α-cristobalite SiO₂(101) slab with a surface concentration of 4.9 F atoms per nm², ligand transfer F* + HfCl4 → Cl* + HfFCl3, which hands Cl to a top Si atom (originally bonded to 3 O and 1 F), 1.63 nm² surface cell / RPBE//r²SCAN+rVV10 (remark: not checked against measurements) / adsorption energy before reaction (negative if bound): 0.31 eV / ΔE (separated reactants → separated products): 0.28 eV / ΔE from separated reactants to adsorbed products, prior to desorption: 0.64 eV / E_des of the gaseous product: -0.36 eV
CH₃CH(CH₃)OH(ads) → CH₃CH(CH₂)OH(ads) + H(ads) on acetylacetonate-covered Ir(111) (3.1 ligands/nm²), 1.61 nm² cell, acac: acetylacetonate / harmonic transition-state theory on RPBE//rev-vdW-DF2 (remark: the layer has a lower arrangement that the search missed; the layer rearranges into a higher form than its reference, and a lower one may exist; the search may have missed a lower arrangement of the layer; may be too fast, as any rise to the separated fragments isn't counted) / log10(reaction probability per collision from the gas) at 300 °C, site blocking by the layer ignored: -30.3
germanium vacancy close to the interface between SiO₂ and Si₀.₅Ge₀.₅(001) strained to the Si lattice constant, at a depth of 4.9 Å in the Si₀.₅Ge₀.₅ from interface 1, with 2 Ge + 2 Si as nearest neighbors / HISS (remark: one site in one model; the same calculation in HSE06 missed its lab check) / thermodynamic charge-state transition energy (0/-1) from the valence band top of Si₀.₅Ge₀.₅: 0.24 eV
the reaction NH3* + F* → NH2* + HF* on Al/Cu-terminated θ-CuAl2(101) / harmonic transition-state theory on r²SCAN+rVV10//rev-vdW-DF2 (remark: the same calculation in rev-vdW-DF2 missed its lab check on barriers) / base-10 logarithm of the per-site reverse rate constant in s⁻¹ at 300 °C and unit coverages: 10.9
gaseous TeCl(NHtBu), name: (tert-butylamido)chlorotellurium / PBE0-D3(BJ)//ωB97X-D3(BJ) (remark: not checked against measurements) / IP_vert: 8.10 eV / E(neutral) − E(anion) with both at the neutral equilibrium geometry: 0.18 eV / adiabatic electron affinity (AEA): 1.47 eV / vertical electron detachment energy of the anion: 2.82 eV
Ti at the Σ5 (001) twist grain boundary in fcc Al, 1.25 solute atoms per nm² / DFT (PBEsol) (remark: the same calculation in r2SCAN missed its lab check) / E_seg at the most stable site (reference: most stable site in bulk Al, negative = bound): -0.23 eV
Ge(001)-(2×1):H surface, apart from the reacting sites, reaction Ge2H6(g) → Ge2H5* + H* (dissociative adsorption; Ge2H5 goes to the Ge atom and H to the Sn atom) at the two atoms of one dimer (bare Ge and bare Sn), 2.56 nm² surface cell / r²SCAN+rVV10 (remark: this method missed its lab check on barriers) / activation energy from the adsorbed state: 0.84 eV / E_TS relative to separated reactants: 0.28 eV / reverse barrier: 1.78 eV / overall kinetic barrier (largest cumulative energy climb between any state and a later one): 0.84 eV
amorphous oxide with a metal composition of In:Ga:Zn = 5:1:6, In atom (bonded to 5 O; 3.42 Å from the defect) at an O vacancy with one H 2.7 Å away (charge -1; as H on metal; the missing O was bonded to 2 In and 2 Zn; the metals nearest to the vacant site are In at 1.7 Å, Zn at 1.9 Å, In at 2.0 Å, Zn at 2.7 Å and Ga at 3.6 Å) / r2SCAN meta-GGA (remark: such values missed their lab check, which had only other elements; a learned potential made the glass; it may ionize in a larger cell; metals trap two of the electrons, and in HSE06 such forms are almost never as stable as charge +1) / ¹¹⁵In NQCC (C_Q): 184 MHz / quadrupole asymmetry parameter η: 0.70
oxidative addition reaction [Ir(cod)(acac)] + SiH₂Cl₂ → [IrH(SiHCl₂)(cod)(acac)] in the gas phase, acac: acetylacetonate, cod: 1,5-cyclooctadiene / ωB97X-D3(BJ) / entropy of activation at 298 K and 1 bar (singlet pathway, from separated reactants): -184.4 J/(mol K) / zero-point energy correction to the activation enthalpy from separated reactants (singlet pathway): 3.8 kJ mol⁻¹
Si3N4 on the polar faces of GaN, Si atom (bonded to 4 N at 1.70 to 1.80 Å; 1.8 Å from the defect's centre; 2.6 Å into the amorphous Si3N4 from the interface at the Ga face (0001) of GaN) at an N dangling bond (backed by two Si) (charge -1; 3.2 Å into the amorphous Si3N4 from the interface at the Ga face (0001) of GaN) in a stack / HSE06 ΔSCF (remark: atoms' shifts narrowly missed their lab check; one small model of the interface; the defect has rebonded away from its first site; the frozen core made Si's shifts 12% too large in test molecules) / Si 2p core-level shift relative to the same atom in the defect-free structure: -0.83 eV
sphalerite (zinc(II) sulfide), Cl dopant on a S site paired with an Ag dopant on a Zn site, global-minimum configuration found for each charge state / HSE06 hybrid DFT (remark: not checked against measurements) / relaxation volume ΔV_rel of the +1 charge state, Fermi energy at the valence band edge: 14.2 Å3 / Ω_rel for q = +1 with E_F at the conduction-band minimum: 24.3 Å3 / minimum dE_f/dε over defect orientations for biaxial tensile strain in the (001) plane, q = +1, E_F at the VBM: -90 meV/% / upper bound over defect orientations of the formation energy change per unit tensile biaxial strain in the (001) plane, charge +1, Fermi level at VBM: -37 meV/% / minimum ∂E_form/∂ε over orientations, uniaxial tension along [110] with lateral relaxation, charge state +1, Fermi level at E_v: -61 meV/% / upper limit over orientations of the formation energy vs. tensile strain slope, uniaxial stress along [110], charge +1, Fermi energy at the valence band edge: -4 meV/%
amorphous Ga-Zn-O with Ga:Zn = 2:1, Ga atom (neighbours O at 1.83, 1.85 and 1.93 Å; nearest metal Zn at 2.96 Å; 1.9 Å from the defect) with the most spin in its sphere at an O vacancy holding one H (charge 0; as H on metal; the missing O was bonded to 2 Ga and 1 Zn; nearest metals Ga at 1.7 Å, Ga at 1.9 Å, Zn at 2.0 Å, Zn at 3.1 Å and Ga at 3.3 Å) / HSE06 on r²SCAN geometries (remark: a learned potential made the glass; it may ionize in a larger cell; this form is never the stable one in HSE06) / atomic s spin population ρ_s in the PAW sphere: 0.155 electrons / spin-up minus spin-down p occupancy of the atom's PAW sphere: 0.128 electrons / d-orbital spin population in the atom's PAW sphere: 0.008 electrons
P on Si's site with added H near the interface of SiO2 on the polar faces of 4H-SiC, 5.8 Å into the 4H-SiC from interface 1, the Si face, (0001), of 4H-SiC against SiO2 / HSE06 hybrid DFT (remark: one site in one model; this method missed its lab check) / isotropic P3̄1 hyperfine parameter of the atom with the largest spin population, charge +1: 378.7 MHz
α-aluminium oxide, Zn dopant on an Al site paired with a Ga dopant on an Al site, charge 0, spin 1/2, about C1 symmetry, nucleus: Al with 6 O at 1.83 to 1.98 Å, 1.88 Å from the atom with the most spin / HSE06 hybrid DFT (remark: HSE06, which gave the structure, may spread the hole too far; the isotropic part lacks core polarization) / ²⁷Al isotropic hyperfine coupling constant: -21.9 MHz / ²⁷Al anisotropic hyperfine constant b (A∥ = a + 2b): 1.17 MHz
amorphous oxide with a metal composition of In:Ga:Zn = 4:1:1, In atom (bonded to 6 O at 2.13 to 2.30 Å), defect-free quenched configuration #7 / r²SCAN with semicore states (remark: such values missed their lab check, which had only other elements; a learned potential made the glass) / ¹¹⁵In NQCC (C_Q): 154 MHz
AlCl3 adsorbed on Al/Ni-terminated NiAl(110) precovered with 22.4 Ni per nm², 0.94 nm² cell / RPBE//rev-vdW-DF2 (remark: the same calculation in rev-vdW-DF2 missed its lab check on clean surfaces; the surface itself rearranges; the program warned about an electronic state; the layer rearranges into a higher form than its reference, and a lower one may exist) / adsorption energy ΔE_ads (exothermic negative): -2.10 eV / ΔE_ads relative to the clean surface (positive = weaker adsorption): -1.32 eV